When BaAu₂ (P6/mmm, No. 191) (in the BaCu₂ lattice) is calculated with GGA-PBEsol, the frequency of the lowest Γ-point optical mode (negative values denote imaginary frequencies) is -60.54 cm^-1.
When Ta3Pd (Cmmm) is calculated with EAM (force field) (remark: doubtful: it relaxed to a cell whose proportions differ from the given one's by over 8%; without LO-TO splitting), the ω_max(Γ) is 171 cm^-1.
When Ra₂SrHf₂O₇ (I4/mmm, No. 139) is calculated with GGA-PBEsol, the electron band mass is 0.51 m₀.
We ran WC on BaRh2Ge2 (I4/mmm) and found that its formation energy from the elements is -0.78 eV/atom.
We ran PET-MAD-S 1.6 (machine-learned potential) on Hf₂TaIrO₈ (Cmm2, No. 35) and found that its volume per atom is 11.9 Å³ per atom.
When LaCu₄In (F4̄3m, No. 216) is calculated with MACE-MPA-0 (machine-learned potential), the frequency of the lowest Γ-point optical mode (negative values denote imaginary frequencies) is 85.45 cm^-1.
When CuSn₂ (I4/mcm, No. 140) is calculated with HSE, the mean density of states in a window of roughly ±0.2 eV centred on EF is 0.367 states/eV per atom.
We ran LDA on B27 titanium monosilicide and found that its formation energy from the elements is -0.86 eV/atom. In experiments on TiSi (Pnma), the formation enthalpy is -39.2 kcal/mol, or -0.85 eV/atom (orthorhombic).
When ordered Cd₀.₂₅Hg₀.₇₅Se (I4̄2m, No. 121) is calculated with GGA-PBEsol (remark: without LO-TO splitting), the ω_max(Γ) is 184 cm^-1.
We ran HSE on In₄Ga₂P₃As₃ (P3m1, No. 156) (under an applied pressure of 1 GPa) and found that its a-axis lattice constant is 4.122 Å, its c is 20.28 Å, its D_calc is 5.098 g cm⁻³, its average distance from each atom to its closest neighbor is 2.479 Å, its shortest center-to-vertex distance in the In coordination polyhedron is 2.531 Å and its maximum first-shell In–neighbour separation r_max is 2.626 Å.
When LiTlCd₂F₄Cl₂ (I4mm, No. 107) (under an applied pressure of 1 GPa) is calculated with GGA-PBEsol, the calculated min. direct gap is 3.152 eV.
We ran r²SCAN on InLaYAl (F4̄3m, No. 216) (remark: without LO-TO splitting) and found that its ω_max(Γ) is 206 cm^-1.
When Pt2Cu3Al3 (P-62m) is calculated with GGA-PBEsol, the mean density of states in a window of roughly ±0.2 eV centred on EF is 0.274 states/eV per atom, the G_Hill is 61.43 GPa, the E_Hill is 163.7 GPa, the elastic constant C11 is 240.5 GPa, the elastic constant C12 is 136.5 GPa and the elastic constant C13 is 113.9 GPa.
We ran r²SCAN on YAlPAs (P3m1) and found that its electron band mass is 0.17 m₀.
We ran r2SCAN+SOC on SrCuZn₂In (Imm2, No. 44) and found that its mean density of states in a window of roughly ±0.2 eV centred on EF is 0.499 states/eV per atom.
We ran PET-MAD-S 1.6 (machine-learned potential) on ordered Hf₀.₂Zr₀.₈ (Immm, No. 71) (+2% biaxial strain in (010), no Poisson relaxation) and found that its energy relative to the unstrained structure is 12.06 meV per atom and its mean in-plane normal stress in the tension-positive convention is 4.031 GPa.
We ran r2SCAN+rVV10 on Lu₂InS (R3̄m, No. 166) and found that its calculated VBM–CBM gap is 0.00 eV.
We ran GGA-PBEsol on Be2Zn2STe3 (Pm) and found that its hole effective mass mh* harmonically averaged over directions is 0.276 m₀, its G_Hill is 33.39 GPa, its E_Hill is 84.55 GPa, its Poisson's ratio (Voigt–Reuss–Hill average) is 0.266 and its polycrystalline P-wave velocity is 4.507 km/s.
We ran MS-B86bl on ordered SrAuAs₀.₇₅P₀.₂₅ (Imm2, No. 44) (-1.5% biaxial strain in (001), no Poisson relaxation) and found that its calculated min. direct gap is 0.374 eV.
When ZrCoPtZn (F4̄3m, No. 216) (in the ZrCoNiZn lattice) is calculated with rSCAN, the net magnetic moment μ is 0.25 μ_B/atom.
When La₆MoO₁₂ (R3̄, No. 148) is calculated with HSEsol, the calculated min. direct gap is 3.723 eV.
When MgHgZnS3 (Imm2) is calculated with r2SCAN+D3(BJ)-ATM (remark: without LO-TO splitting), the ω_max(Γ) is 370 cm^-1.
When SrCaZrPbO₆ (R3, No. 146) (ε_[11̄00] = -0.8%, uniaxial) is calculated with r²SCAN, the volume per atom is 14.0 Å³ per atom.
We ran HISS on MgNb₂Rh₃ (P4/mmm, No. 123) and found that its volume per atom is 15.1 Å³ per atom.